Calculations on YAgSTe [P21] with GGA-PBEsol yield a volume per atom of 24.5 Å³ per atom.
With HSEsol+SOC, we obtain for Ga1 Ir1 Mg1 Ti1 [F-43m] a calculated bandgap energy of 1.49 eV.
With r²SCAN, we obtain for Ba4 Bi2 K1 O10 Rb1 [C2/m] an E_f of -2.05 eV/atom.
Calculations on a (100)-oriented slab of Bi2 Cs1 F7 (ca. 7 Å thick, in the ordered crystal's own setting, outermost F sites occupied by Br) with HSEsol yield a calculated minimum direct band gap of 4.393 eV.
Calculations on α-RbN3 [I4/mcm] with HSE yield a calculated largest spacing between adjacent energy levels near the Fermi level of 5.520 eV and a calculated highest occupied to lowest unoccupied eigenvalue gap of 5.520 eV.
Calculations on a (001)-oriented slab of Ag1 Al1 Zr1 (ca. 11 Å thick, in the ordered crystal's own setting, outermost Ag sites occupied by Cu) with HSE yield a calculated bandgap energy of 0.00 eV.
Calculations on neutral interstitial As (As_i) in As3 Ga6 P2 Sb1 [Pmm2] (relative to the pure elements, supercell of 24 atoms) with DFT-LDA (remark: doubtful: it includes the strain energy of another functional's geometry) yield a formation energy of 2.69 eV.
With HSE, we obtain for neutral interstitial Ba (Ba_i) in Ba1 O8 Sc1 V2 [P-3m1] (relative to the pure elements, supercell of 36 atoms) (remark: doubtful: it includes the strain energy of another functional's geometry) a formation energy of -10.47 eV.